First-principles data

According to DFT (r2SCAN), Ti4InGaN2 [P-6m2] has a heat of formation of -1.3 eV per atom.

At the hybrid DFT (HSE06) level, NiMnTaO6 [P42nm] shows a computed VBM–CBM gap of 1.4 eV.

At the DFT (r2SCAN) level, V2FeSi [Ama2] shows a Drude plasma energy ħΩ_p of 2.18 eV, an rms electron group velocity at E_F of 1.78 ×10⁵ m/s, a ρ_0 × λ of 20.0 ×10⁻¹⁶ Ω m², a ħω_p,min of 1.64 eV, a maximum plasma energy ħω_p of 2.52 eV and a figure of merit ρλ along the optimal transport axis of 16.0 ×10⁻¹⁶ Ω m².

At the hybrid DFT (HSE06) level, Sc7NBr12 [R-3] shows a computed VBM–CBM gap of 0.5 eV.

According to r²SCAN+rVV10, Ca2InBi2 [P6_3/mmc] has a real dielectric function ε_1(633 nm) of -1.9 and an imaginary part of the relative permittivity at 633 nm of 17.

According to DFT (r2SCAN), Na5LuW4O16 [I4_1/a] has a mean atoms-in-molecules (AIM) charge on Na of 0.90 e, a mean atoms-in-molecules (AIM) charge on Lu of 2.31 e, a mean atoms-in-molecules (AIM) charge on W of 2.97 e and a mean atoms-in-molecules (AIM) charge on O of -1.17 e.

At the DFT (r2SCAN) level, Pd4Au [Immm] shows a resistivity–mean free path product along the worst axis of 10.1 ×10⁻¹⁶ Ω m² and a current spin polarization of 20 %.

According to DFT (r2SCAN), Y3MgAg4 [P4/mmm] has a nearest-neighbour bond length d(Mg–Ag) of 3.05 Å and a nearest-neighbour bond length d(Y–Ag) of 3.05 Å.

According to DFT (r2SCAN), TiMnCoGa [Pmmm] has a density of electronic states at ε_F of 0.27 per eV per atom.

According to DFT (r2SCAN), Hf5N2 [C2/c] has a mean atomic volume of 16 Å³ per atom.

According to DFT (r2SCAN), Sc4AgS2 [Cmcm] has a Drude plasma energy ħΩ_p of 2.25 eV, an rms electron group velocity at E_F of 2.82 ×10⁵ m/s, a ρ_0 × λ of 30.4 ×10⁻¹⁶ Ω m², a ħω_p,min of 1.61 eV, a maximum plasma energy ħω_p of 3.08 eV and a figure of merit ρλ along the optimal transport axis of 18.5 ×10⁻¹⁶ Ω m².

According to r²SCAN with spin–orbit coupling, C18H10S2 [P2_1/c] has a spin-splitting energy ΔE (VB) of 0.00 meV, a valence-band spin-splitting constant of 0.00 eV Å, a spin-splitting energy ΔE (CB) of 0.00 meV and a linear spin-splitting coefficient of the conduction band of 0.00 eV Å.